DFT results

When NpOSe [P4/nmm] (+2.4% uniaxial strain along [100]) is calculated with PBEsol+SOC (remark: doubtful), the density of electronic states g(E) within roughly 0.2 eV on either side of the Fermi level is 1.513 states/eV per atom.
We ran r²SCAN+rVV10 on Ge3Pb2C3 [P-6m2] and found that its density of electronic states g(E) within roughly 0.2 eV on either side of the Fermi level is 0.411 states/eV per atom.
We ran mBEEF on Nb2VS2Se4 [P3m1] and found that its density of electronic states g(E) within roughly 0.2 eV on either side of the Fermi level is 0.649 states/eV per atom, its spin polarisation near the Fermi level is 11.87 % and its largest on-site spin moment is 1.354 Bohr magnetons.
When PbSi3 [Pmmn] (on the lattice of SnSi3) is calculated with r²SCAN, the density of electronic states g(E) within roughly 0.2 eV on either side of the Fermi level is 0.021 states/eV per atom.
When ordered AgSbSe0.5S2.5 [Cm] (at 3 GPa) is calculated with OFR2 (remark: doubtful: the average over energy may be far from the value at the Fermi level itself, and can even change the other way), the density of electronic states g(E) within roughly 0.2 eV on either side of the Fermi level is 0.503 states/eV per atom.
When TiMoPt4Ag2 [P-4m2] is calculated with OFR2, the density of electronic states g(E) within roughly 0.2 eV on either side of the Fermi level is 0.691 states/eV per atom, the spin polarisation near the Fermi level is 49.75 % and the largest on-site spin moment is 2.220 Bohr magnetons.
We ran PBEsol on FeCo2Pb [Fm-3m] and found that its density of electronic states g(E) within roughly 0.2 eV on either side of the Fermi level is 1.358 states/eV per atom, its average Fermi velocity is 1.768 10⁵ m/s, its spin polarisation near the Fermi level is -72.36 %, its isotropic shear modulus μ (Hill approximation) is 34.25 GPa, its Young's modulus (Voigt–Reuss–Hill average) is 95.97 GPa and its elastic stiffness coefficient c11 is 184.6 GPa.
We ran LDA (VWN) on Ni2AuZn [P4/mmm] and found that its density of electronic states g(E) within roughly 0.2 eV on either side of the Fermi level is 1.149 states/eV per atom, its average Fermi velocity is 2.458 10⁵ m/s and its largest on-site spin moment is 0.000 Bohr magnetons.
When ordered Mg0.5Zn0.5S0.75Te0.25 [Pmmm] is calculated with r²SCAN+rVV10, the density of electronic states g(E) within roughly 0.2 eV on either side of the Fermi level is 0.089 states/eV per atom.
When TaW2Pb [Ama2] is calculated with SCAN, the density of electronic states g(E) within roughly 0.2 eV on either side of the Fermi level is 0.466 states/eV per atom.
We ran r²SCAN on LaAgN [P4/nmm] and found that its density of electronic states g(E) within roughly 0.2 eV on either side of the Fermi level is 0.623 states/eV per atom.
We ran LDA on Nb2SiC [P63/mmc] and found that its density of electronic states g(E) within roughly 0.2 eV on either side of the Fermi level is 0.356 states/eV per atom.
We ran HSEsol on LaEuAg2Cu2Ge4 [C222] and found that its density of electronic states g(E) within roughly 0.2 eV on either side of the Fermi level is 0.234 states/eV per atom, its spin polarisation near the Fermi level is 5.10 % and its largest on-site spin moment is 6.930 Bohr magnetons.
When W2Co3Ni3 [R32] is calculated with WC, the density of electronic states g(E) within roughly 0.2 eV on either side of the Fermi level is 0.751 states/eV per atom.
When Ta3Pd [Cmmm] (at 8 GPa) is calculated with HSE12s, the density of electronic states g(E) within roughly 0.2 eV on either side of the Fermi level is 0.764 states/eV per atom, the average Fermi velocity is 4.788 10⁵ m/s, the isotropic shear modulus μ (Hill approximation) is 56.59 GPa, the Young's modulus (Voigt–Reuss–Hill average) is 157.5 GPa, the Poisson's ratio (Hill) is 0.391 and the polycrystalline longitudinal elastic wave velocity vl is 4.406 km s⁻¹.
We ran rVV10 on half-Heusler MgPtSn and found that its density of electronic states g(E) within roughly 0.2 eV on either side of the Fermi level is 0.452 states/eV per atom, its average Fermi velocity is 9.140 10⁵ m/s, its isotropic shear modulus μ (Hill approximation) is 28.28 GPa, its Young's modulus (Voigt–Reuss–Hill average) is 76.36 GPa, its elastic stiffness coefficient c11 is 120.3 GPa and its elastic stiffness coefficient c12 is 67.34 GPa.
When ordered GeCdSe0.5Te1.5 [P3m1] is calculated with LAK, the density of electronic states g(E) within roughly 0.2 eV on either side of the Fermi level is 0.210 states/eV per atom.
When MgPd2Ag [Fm-3m] is calculated with MS1, the density of electronic states g(E) within roughly 0.2 eV on either side of the Fermi level is 0.180 states/eV per atom and the energy difference ΔE with respect to the P4/mmm phase is 16.70 meV atom⁻¹.
When HfTiGe [P4/nmm] (+3% biaxial strain in the (110) plane, other dimensions held) is calculated with PBEsol, the density of electronic states g(E) within roughly 0.2 eV on either side of the Fermi level is 0.816 states/eV per atom, the ΔE vs. the undeformed cell is 32.23 meV atom⁻¹ and the mean in-plane stress σ∥ (positive = tensile) is 9.458 GPa.
When TiTa4Re5 [P4/mmm] (on the lattice of TiTa4Mn5) is calculated with vdW-DF2, the density of electronic states g(E) within roughly 0.2 eV on either side of the Fermi level is 0.455 states/eV per atom.
We ran MS1 on CsCl-type PdAl and found that its density of electronic states g(E) within roughly 0.2 eV on either side of the Fermi level is 0.309 states/eV per atom and its average Fermi velocity is 10.01 10⁵ m/s.
When RuCo6Ni2 [Immm] is calculated with r²SCAN (remark: doubtful: two programs disagree under PBEsol), the density of electronic states g(E) within roughly 0.2 eV on either side of the Fermi level is 0.995 states/eV per atom, the spin polarisation near the Fermi level is -69.11 % and the largest on-site spin moment is 1.976 Bohr magnetons.
We ran LDA on Ni2GeSi [P4/nmm] (+1.5% biaxial strain in the (001) plane) (remark: doubtful) and found that its density of electronic states g(E) within roughly 0.2 eV on either side of the Fermi level is 0.311 states/eV per atom.
We ran r²SCAN on SrRhCuGe2 [I-4m2] and found that its density of electronic states g(E) within roughly 0.2 eV on either side of the Fermi level is 0.548 states/eV per atom.
We ran HSE06 on NbAg5 [P4/mmm] and found that its density of electronic states g(E) within roughly 0.2 eV on either side of the Fermi level is 0.496 states/eV per atom.
We ran v2-sregTM on bismuth monotelluride [Fm-3m] and found that its density of electronic states g(E) within roughly 0.2 eV on either side of the Fermi level is 0.803 states/eV per atom and its average Fermi velocity is 11.66 10⁵ m/s.
When CoAg4Cu3 [P3m1] (+1.5% biaxial strain in the (10-10) plane) is calculated with PBEsol, the density of electronic states g(E) within roughly 0.2 eV on either side of the Fermi level is 0.508 states/eV per atom, the spin polarisation near the Fermi level is -41.75 %, the largest on-site spin moment is 1.783 Bohr magnetons, the ΔE vs. the undeformed cell is 3.307 meV atom⁻¹ and the mean in-plane stress σ∥ (positive = tensile) is 2.736 GPa.
We ran HSE06 on LaNd2SnO [P4/mmm] (+2% biaxial strain in the (001) plane, other dimensions held) (remark: doubtful: the run may have ended in a false, metastable or unconverged electronic or spin state) and found that its density of electronic states g(E) within roughly 0.2 eV on either side of the Fermi level is 0.793 states/eV per atom, its spin polarisation near the Fermi level is 45.81 %, its largest on-site spin moment is 3.197 Bohr magnetons and its ΔE vs. the undeformed cell is 56.46 meV atom⁻¹.
We ran PBEsol+D3(BJ) on Bi-IV [Cmce] (-3% uniaxial strain along [010], other dimensions held) and found that its density of electronic states g(E) within roughly 0.2 eV on either side of the Fermi level is 0.549 states/eV per atom.
We ran WC on Zr2Ta2NbRu [C2/m] and found that its density of electronic states g(E) within roughly 0.2 eV on either side of the Fermi level is 0.823 states/eV per atom.
When ordered Co2AlSi1.5Ge0.5 [Cm] (at 15 GPa) is calculated with LAK, the density of electronic states g(E) within roughly 0.2 eV on either side of the Fermi level is 0.271 states/eV per atom.
We ran r²SCAN on ordered AgPdSb0.5As0.5 [P4mm] and found that its density of electronic states g(E) within roughly 0.2 eV on either side of the Fermi level is 0.368 states/eV per atom.